Computed values

Calculations on SiGe (F-43m) with 6.25% of the Si atoms replaced by V (1.5×10²¹ cm⁻³) (ordered alloy, periodic array of neutral dopants, at the undoped r2SCAN lattice, site symmetry -43m) with r2SCAN (remark: not checked against measurements) yield an avg. NN bond length at the V atom of 2.471 angstrom, a displacement of the V atom from its ideal lattice site of 0.00 angstrom, a magnetic moment per dopant atom of 2.45 μB and an average first-nearest-neighbor (1NN) distance at the host site prior to substitution of 2.402 angstrom.